Computed values

- pristine Si(100) in the p(2×2) buckled-dimer reconstruction after an uptake of 13.5 F atoms nm⁻², recoil ejection of SiF3 from the surface, kick along the outward normal to the group SiF3 as a whole, which has 1 Si-Si bond to the surface and whose Si lies 1.24 Å below the highest atom, 1.18 nm² cell at 0 K, one trajectory after a recoil of 4.865 eV: r²SCAN molecular dynamics SiF3 displacement along the outward normal at t = 264.44 fs 3.52 Å